* gas-phase reaction ZrCpBr3 → ZrCpBr2 + Br: CCSD(T)//PBE0-D3(BJ) (remark: not checked against measurements) DH_298 (bond dissociation enthalpy) 391.8 kJ/mol
* gas-phase reaction In(OEt) → In + OEt: PBE0-D3(BJ) (remark: not checked against measurements; spin-orbit coupling is treated only roughly) DH_298 (bond dissociation enthalpy) 315.0 kJ/mol, ΔrS(298 K, 1 bar) 124 J/(mol K)
* the gas-phase reaction SbH2(NiPr2) → SbH2 + NiPr2: ωB97M-V//PBE0-D3(BJ) (remark: not checked against measurements) DH_298 (bond dissociation enthalpy) 193.5 kJ/mol, free energy change ΔG for the reaction at 298 K, 1 bar 141 kJ/mol, free energy change ΔG for the reaction at 500 K, 1 bar 105 kJ/mol, free energy change ΔG for the reaction at 700 K, 1 bar 69 kJ/mol
* the gas-phase reaction AlH2(OEt) → AlH2 + OEt: r²SCAN-D4//PBE0-D3(BJ) (remark: not checked against measurements) DH_298 (bond dissociation enthalpy) 452.8 kJ/mol
* the gas-phase reaction ZnCl(NHiPr) → ZnCl + NHiPr: CCSD(T)//PBE0-D3(BJ) (remark: not checked against measurements) DH_298 (bond dissociation enthalpy) 337.4 kJ/mol
* gas-phase reaction TeCl(NHMe) → TeCl + NHMe: ωB97M-V//PBE0-D3(BJ) (remark: not checked against measurements; spin-orbit coupling is treated only roughly) DH_298 (bond dissociation enthalpy) 210.5 kJ/mol, free energy change ΔG for the reaction at 298 K, 1 bar 165 kJ/mol, free energy change ΔG for the reaction at 500 K, 1 bar 133 kJ/mol, free energy change ΔG for the reaction at 700 K, 1 bar 102 kJ/mol
* gas-phase reaction SnH3(NMe2) → SnH2(NMe2) + H: ωB97M-V//PBE0-D3(BJ) DH_298 (bond dissociation enthalpy) 297.3 kJ/mol, free energy change ΔG for the reaction at 298 K, 1 bar 263 kJ/mol, free energy change ΔG for the reaction at 500 K, 1 bar 238 kJ/mol, free energy change ΔG for the reaction at 700 K, 1 bar 213 kJ/mol
* gas-phase reaction ZnMe(NiPr2) → ZnMe + NiPr2: PBE0-D3(BJ) (remark: not checked against measurements) DH_298 (bond dissociation enthalpy) 285.6 kJ/mol, ΔrS(298 K, 1 bar) 166 J/(mol K)
* gas-phase reaction Ir(allyl)(cod) → Ir(cod) + allyl, cod: 1,5-cyclooctadiene: ωB97M(2)//PBE0-D3(BJ) (remark: not checked against measurements) DH_298 (bond dissociation enthalpy) 408.0 kJ/mol
* the gas-phase reaction HfMe4 → HfMe3 + Me: ωB97M(2)//PBE0-D3(BJ) (remark: not checked against measurements) DH_298 (bond dissociation enthalpy) 342.3 kJ/mol
* gas-phase reaction SnMe3(NC4H8) → SnMe3 + NC4H8, NC4H8: pyrrolidino: ωB97M(2)//PBE0-D3(BJ) (remark: not checked against measurements) DH_298 (bond dissociation enthalpy) 270.7 kJ/mol
* gas-phase reaction BH2(NEtMe) → BH2 + NEtMe: PBE0-D3(BJ) (remark: not checked against measurements) DH_298 (bond dissociation enthalpy) 538.0 kJ/mol, ΔrS(298 K, 1 bar) 177 J/(mol K)
* gas-phase reaction GeCl3(NSi2H6) → GeCl3 + NSi2H6, NSi2H6: disilylamido: CCSD(T)//PBE0-D3(BJ) (remark: not checked against measurements) DH_298 (bond dissociation enthalpy) 391.0 kJ/mol
* gas-phase reaction ZrEt(OMe)3 → ZrEt(OMe)2 + OMe: ωB97M-V//PBE0-D3(BJ) (remark: not checked against measurements) DH_298 (bond dissociation enthalpy) 487.7 kJ/mol, free energy change ΔG for the reaction at 298 K, 1 bar 439 kJ/mol, free energy change ΔG for the reaction at 500 K, 1 bar 402 kJ/mol, free energy change ΔG for the reaction at 700 K, 1 bar 365 kJ/mol
* gas-phase reaction MnI → Mn + I: PBE0-D3(BJ) DH_298 (bond dissociation enthalpy) 243.6 kJ/mol, ΔrS(298 K, 1 bar) 81 J/(mol K)
* gas-phase reaction GaCl3(OMe2) → GaCl3 + Me2O: CCSD(T)//PBE0-D3(BJ) DH_298 (bond dissociation enthalpy) 105.9 kJ/mol
* gas-phase reaction Li(nacnac) → Li + nacnac, nacnac: N,N'-dimethyl-2,4-pentanediiminato: r²SCAN-D4//PBE0-D3(BJ) (remark: not checked against measurements) DH_298 (bond dissociation enthalpy) 377.6 kJ/mol
* gas-phase reaction PbBr → Pb + Br: ωB97M-V//PBE0-D3(BJ) (remark: spin-orbit coupling is treated only roughly) DH_298 (bond dissociation enthalpy) 253.4 kJ/mol, free energy change ΔG for the reaction at 298 K, 1 bar 230 kJ/mol, free energy change ΔG for the reaction at 500 K, 1 bar 214 kJ/mol, free energy change ΔG for the reaction at 700 K, 1 bar 198 kJ/mol
* the gas-phase reaction WCl6 → WCl5 + Cl: CCSD(T)//PBE0-D3(BJ) (remark: spin-orbit coupling is treated only roughly) DH_298 (bond dissociation enthalpy) 196.3 kJ/mol
* gas-phase reaction As(NHtBu)3 → As(NHtBu)2 + NHtBu: r²SCAN-D4//PBE0-D3(BJ) (remark: not checked against measurements) DH_298 (bond dissociation enthalpy) 245.2 kJ/mol
* gas-phase reaction TaF5(NCMe) → TaF5 + MeCN, NCMe: acetonitrile: ωB97M-V//PBE0-D3(BJ) (remark: not checked against measurements) DH_298 (bond dissociation enthalpy) 91.3 kJ/mol, free energy change ΔG for the reaction at 298 K, 1 bar 48 kJ/mol, free energy change ΔG for the reaction at 500 K, 1 bar 16 kJ/mol, free energy change ΔG for the reaction at 700 K, 1 bar -14 kJ/mol
* gas-phase reaction La(nPr)3 → La(nPr)2 + nPr: r²SCAN-D4//PBE0-D3(BJ) (remark: not checked against measurements) DH_298 (bond dissociation enthalpy) 251.8 kJ/mol
* the gas-phase reaction Zr(NMe2)(OH)3 → Zr(OH)3 + NMe2: r²SCAN-D4//PBE0-D3(BJ) (remark: not checked against measurements) DH_298 (bond dissociation enthalpy) 334.4 kJ/mol
* the gas-phase reaction HfCl2(OiPr)2 → HfCl(OiPr)2 + Cl: r²SCAN-D4//PBE0-D3(BJ) (remark: not checked against measurements) DH_298 (bond dissociation enthalpy) 515.5 kJ/mol